Simulation summary

Compound, Space group, System, Theory, Remark, Result, experimental value
ZrHfO3Te, Pmm2, "isolated sheet, layer count 2", PBE+D3(BJ), -, cleavage energy 0.39 J/m², -
Nb5TaAs6, P-6m2, "neutral Nb vacancy (site 2 of 3), 36-atom supercell, elemental reference states", WC, doubtful: it includes the strain energy of another functional's geometry, formation enthalpy 4.03 eV, -
Y3ThN4, Pm-3m, -, DFT (r2SCAN), -, average volume per atom 15.4 A^3/atom, -
Hf3CN2, Immm, -, r2SCAN+SOC, -, average DOS within approximately ±0.2 eV of the Fermi level 0.248 states/eV per atom, -
IrMn3, P63/mmc, -, DFT (PBE), -, average DOS within approximately ±0.2 eV of the Fermi level 1.075 states/eV per atom, -
SnSSe, -, isolated sheet, DFT (r2SCAN), doubtful, E_vac − E_VBM 6.69 eV, -
Pt2STe, P21/m, "(010) surface, 5.7 Å film", DFT (PBEsol), -, work function 4.94 eV, -
Zn2Mg5O7, P-1, "neutral Zn-on-Mg antisite defect (site 3 of 3), 28-site supercell", DFT (PBE), -, mean outward relaxation of the nearest neighbours around the defect 0.030 angstrom; maximum change in position of a host atom 0.032 angstrom, -
ZnGaInO4, R3m, "neutral In vacancy, 28-atom supercell, elemental reference states", PBE+D3, doubtful: it includes the strain energy of another functional's geometry, formation enthalpy 8.80 eV, -
MoNbCN, P3m1, "neutral N vacancy, 36-atom supercell, elemental reference states", DFT (PBE), -, formation enthalpy 2.65 eV, -
BiSbSTe2, Pm, -, PBE0@PBE, -, calculated E_g 1.10 eV, -
(10-10) HfScSi surface, P63/mmc, 4.0 Å thick layer, DFT (PBE), doubtful: it includes the strain energy of another functional's geometry, specific surface energy 1.47 J/m², -
ZrSeS2, Pm, "isolated sheet, layer count 2", r2SCAN+D3(BJ), doubtful, E_vac − E_VBM 5.98 eV, -
Au2K2GeSe4, -, "thin (010)-oriented layer, approximately 10 Å thick, indexed in the ordered unit cell, with Te on the outermost Se sites", DFT (r2SCAN), -, calculated E_g 1.56 eV, -
SnIn2Bi3Au3, P3m1, -, PET-OMAD-S (machine-learned potential), -, ΔE_f -0.11 eV atom⁻¹, -
ordered TaW0.5Mo0.5C2, C2, "S-for-C substitution (next to 2 Mo, 3 Ta and 1 W), 1/12 substitution", DFT (r2SCAN), -, energy of substitution -1.11 eV, -
TiSi3O8, Cmmm, "neutral O vacancy (site 2 of 3), 24-atom supercell, elemental reference states", DFT (PBEsol), -, formation enthalpy 5.86 eV, -
(001) rutile OsO2 surface, -, 9.6 Å thick layer, DFT-LDA, -, average DOS within approximately ±0.2 eV of the Fermi level 0.391 states/eV per atom, -
rhombohedral SbI3, -, "isolated sheet, layer count 3", PBE+D3(BJ), -, calculated min. direct gap 2.061 eV, bulk SbI3 (R-3): band gap 2.3 eV
costibite CoSbS, Pmn21, "(100) surface, 5.4 Å film", DFT (r2SCAN), -, magnetic moment 0.21 Bohr magnetons per atom, -
ordered Hf0.8Zr0.2N, R-3m, "neutral N vacancy (site 1 of 3), 30-site supercell", DFT (PBEsol), -, average DOS within approximately ±0.4 eV of the Fermi level 0.309 states/eV per atom, -
(10-10) Nb2TaC3 surface, P-3m1, 11.0 Å thick layer, rVV10, -, average DOS within approximately ±0.2 eV of the Fermi level 0.403 states/eV per atom, -
ordered Ga0.5ScAl0.5BN3, Cm, -, vdW-DF-cx, doubtful: it includes the strain energy of another functional's geometry, ΔE_f -1.28 eV atom⁻¹, -
Co2VZrSi2, Pmn21, -, DFT (r2SCAN), doubtful: it includes the strain energy of another functional's geometry, ΔE_f -0.63 eV atom⁻¹, -
YC6, P63/mmc, "neutral C self-interstitial, carbon-rich, 42 atoms/cell", vdW-DF, doubtful: it includes the strain energy of another functional's geometry, formation enthalpy 1.98 eV, -
CoAl, R-3m, -, DFT (PBE), -, average DOS within approximately ±0.2 eV of the Fermi level 0.863 states/eV per atom; average v_F 2.622 10⁵ m/s; spin polarization P close to the Fermi level -43.53 %; largest on-site spin moment 1.409 Bohr magnetons, -
monoclinic GaTe, C2/m, "isolated sheet, thickness 1 layer", HSE06@PBE, -, CBM depth below vacuum 3.46 eV, -
PtCuAl4, I422, -, DFT (PBE), -, average DOS within approximately ±0.4 eV of the Fermi level 0.379 states/eV per atom, -
tetragonal TiZn2O4, -, "neutral Zn vacancy (6-fold site), 28-site supercell", DFT (r2SCAN), -, mean outward relaxation of the nearest neighbours around the defect 0.115 angstrom; maximum change in position of a host atom 0.154 angstrom, -
SnTaS4, -, "Y-for-Ta substitution in a sheet, 1/6 substitution", DFT (PBEsol), -, average DOS within approximately ±0.4 eV of the Fermi level 0.275 states/eV per atom, -
(111) L12 AlNi3 surface, -, 6.1 Å thick layer, DFT (r2SCAN), -, average DOS within approximately ±0.2 eV of the Fermi level 0.727 states/eV per atom; spin polarization P close to the Fermi level -46.65 %; largest on-site spin moment 0.450 Bohr magnetons, -
NiPdSi2, Pmn21, -, SevenNet-0 (machine-learned potential), doubtful: it relaxed to a cell whose proportions differ from the given one's by over 8%, bulk modulus 150 GPa, -